We ran r2SCAN on Cd2ZnSeTe2 in I-4m2 and found that its heat of formation is -0.62 eV per atom. When Rb2MnCl5Br in I4mm is calculated with SCAN+rVV10 (remark: doubtful: it includes the strain energy of another functional's geometry), the heat of formation is -1.75 eV per atom. When SbTe5 in P2/m is calculated with LDA, the heat of formation is -0.02 eV per atom. We ran HSE06 on TiMo5 in P-3m1 and found that its heat of formation is -0.09 eV per atom.